Computed values

[r²SCAN+rVV10] initially clean rutile TiO2(110) with 5.2 O atoms per nm² each replaced by 2 Cl atoms, surface area of 1.15 nm² per cell (remark: a rebuilt layer, which a real surface needn't reach; from a provisional projection; sensitive to the slab's thickness): mean Cl-Ti ICOHP (added Cl bonded to 2 Ti) = -2.76 eV, mean Cl-Ti bond order ICOBI (added Cl bonded to 2 Ti) = 0.49